## LaIr2SiGe [I212121, no. 24]
SOGGA results
remark: doubtful: it includes the strain energy of another functional's geometry
energy of mixing from LaIr2Ge2 and LaIr2Si2 in the P4/nmm structure: 3.094 meV/atom